First-principles data

Within r²SCAN, KSbS2 [C2/c] is found to have a volume of 29.9 Å³/atom.